First-principles data

When a Zr atom (in C9H24N3Zr; bonded to 3 N, and to 3 O of the surface) of the adsorbed product of the step O-H* + Zr(NEtMe)4 → O-Zr(NEtMe)3* + HNEtMe on OH-terminated m-ZrO2(001) (7.5 bridging OH nm⁻²) (θ = 0.93 nm⁻²) is calculated with r2SCAN ΔSCF on r2SCAN+rVV10 geometries (remark: not checked against measurements; the product may have lower forms; less sure for a transition metal in a compound), the core-level Zr 3d5/2 binding-energy shift (relative to Zr bonded to 4 N in gaseous Zr(NEtMe)4) is 0.53 eV, the initial-state part of the Zr 3d5/2 shift (relative to Zr bonded to 4 N in gaseous Zr(NEtMe)4) is 1.36 eV and the final-state (screening) part of the Zr 3d5/2 shift (relative to Zr bonded to 4 N in gaseous Zr(NEtMe)4) is -0.83 eV.